| Formula | System | Theory | Remark | NQCC C_Q for ¹⁷O [MHz] |
|---|---|---|---|---|
| amorphous InGaZnO4 quenched at 3 K/ps | O atom (bonded to 3 In and 1 Ga; 2.94 Å from the defect) at an O vacancy (charge +2; the missing O was bonded to 1 In, 1 Ga and 2 Zn; nearest metals Zn at 2.1 Å, Zn at 2.3 Å, In at 2.5 Å, Zn at 3.0 Å and Ga at 3.1 Å) | LAK on r2SCAN geometries | such values missed their lab check; a learned potential made the glass; includes a lasting rearrangement of the glass | 3.11 |